At the r2SCAN+rVV10 level, amorphous Hf₂₉.₇Si₄.₄O₆₁.₃N₄.₆ (remark: a learned potential made the glass) shows a density of 8.725 g/cm^3, a Young's modulus of 149 GPa, an average cation coordination number of 6.06, an average nearest-neighbor bond length of 2.069 Å and an E_form of -3.47 eV per atom.
At the r2SCAN+rVV10 level, amorphous Ta-Hf-Si-O (cation ratio Ta:Hf:Si = 69:20:11) (remark: a learned potential made the glass) shows a density of 7.432 g/cm^3, a Young's modulus of 103 GPa, an average cation coordination number of 5.62, an average nearest-neighbor bond length of 1.969 Å and an E_form of -3.13 eV per atom.
At the r2SCAN+rVV10 level, amorphous tin-antimony-tellurium-sulfur (12 at.% Sn, 10 at.% Sb, 52 at.% Te and 26 at.% S) (remark: a learned potential made the glass) shows a density of 5.324 g/cm^3, a Young's modulus of 23.0 GPa, a mean coordination number of 2.65, an average nearest-neighbor bond length of 2.725 Å and an E_form of -0.0783 eV per atom.
At the r2SCAN+rVV10 level, amorphous In19Si17Se64 (remark: a learned potential made the glass) shows a density of 4.292 g/cm^3, a Young's modulus of 20.4 GPa, a mean coordination number of 3.07, an average nearest-neighbor bond length of 2.501 Å and an E_form of -0.478 eV per atom.
At the r2SCAN+rVV10 level, amorphous Nb43Zr41Al9Ta7 oxide (remark: a learned potential made the glass) shows a density of 5.151 g/cm^3, a Young's modulus of 110 GPa, an average cation coordination number of 5.97, an average nearest-neighbor bond length of 2.034 Å and an E_form of -3.20 eV per atom.
At the r2SCAN+rVV10 level, amorphous Al-Ba-Hf-O (cation ratio Al:Ba:Hf = 71:19:10) (remark: a learned potential made the glass) shows a density of 4.324 g/cm^3, a Young's modulus of 101 GPa, an average cation coordination number of 5.10, an average nearest-neighbor bond length of 2.120 Å and an E_form of -3.30 eV per atom.
According to r2SCAN+rVV10, amorphous silicon-tellurium (32 at.% Si and 68 at.% Te) (remark: a learned potential made the glass) has a density of 4.453 g/cm^3, a Young's modulus of 18.2 GPa, a mean coordination number of 2.65, an average nearest-neighbor bond length of 2.550 Å and an E_form of 0.0228 eV per atom.
At the r2SCAN+rVV10 level, amorphous Zn-Ga-In-W-O (cation ratio Zn:Ga:In:W = 46:23:17:14) (remark: a learned potential made the glass) shows a density of 6.090 g/cm^3, a Young's modulus of 81.1 GPa, an average cation coordination number of 4.66, an average nearest-neighbor bond length of 1.978 Å and an E_form of -1.86 eV per atom.
At the r2SCAN+rVV10 level, amorphous Ga30In29Sn29Zn12 oxide (remark: a learned potential made the glass) shows a density of 6.332 g/cm^3, a Young's modulus of 113 GPa, an average cation coordination number of 5.31, an average nearest-neighbor bond length of 2.043 Å and an E_form of -1.82 eV per atom.
According to r2SCAN+rVV10, amorphous Zn-Si-W-O (cation ratio Zn:Si:W = 62:24:14) (remark: a learned potential made the glass) has a density of 4.924 g/cm^3, a Young's modulus of 68.5 GPa, an average cation coordination number of 4.26, an average nearest-neighbor bond length of 1.874 Å and an E_form of -2.11 eV per atom.
At the r2SCAN+rVV10 level, amorphous Sn11In7S76Te6 (remark: a learned potential made the glass) shows a density of 3.329 g/cm^3, a Young's modulus of 20.5 GPa, a mean coordination number of 2.71, an average nearest-neighbor bond length of 2.407 Å and an E_form of -0.143 eV per atom.
According to r2SCAN+rVV10, amorphous Hf-Al-Zr-O (cation ratio Hf:Al:Zr = 67:27:6) (remark: a learned potential made the glass) has a density of 8.027 g/cm^3, a Young's modulus of 154 GPa, an average cation coordination number of 6.03, an average nearest-neighbor bond length of 2.049 Å and an E_form of -3.60 eV per atom.
According to r2SCAN+rVV10, amorphous In-Sn-Si-O (cation ratio In:Sn:Si = 41:39:20) (remark: a learned potential made the glass) has a density of 5.869 g/cm^3, a Young's modulus of 109 GPa, an average cation coordination number of 5.43, an average nearest-neighbor bond length of 2.040 Å and an E_form of -2.01 eV per atom.
At the r2SCAN+rVV10 level, amorphous Sn-In-Ga-Zn-O (cation ratio Sn:In:Ga:Zn = 33:30:20:17) (remark: a learned potential made the glass) shows a density of 6.294 g/cm^3, a Young's modulus of 113 GPa, an average cation coordination number of 5.27, an average nearest-neighbor bond length of 2.051 Å and an E_form of -1.78 eV per atom.
According to r2SCAN+rVV10, amorphous (La₀.₇₆Al₀.₂₄)₂O₃ (remark: a learned potential made the glass) has a density of 5.744 g/cm^3, a Young's modulus of 84.4 GPa, an average cation coordination number of 6.01, an average nearest-neighbor bond length of 2.354 Å and an E_form of -3.60 eV per atom.
According to r2SCAN+rVV10, amorphous Al-Si-B-O (cation ratio Al:Si:B = 42:30:28) (remark: a learned potential made the glass) has a density of 2.459 g/cm^3, a Young's modulus of 79.6 GPa, an average cation coordination number of 3.90, an average nearest-neighbor bond length of 1.647 Å and an E_form of -2.91 eV per atom.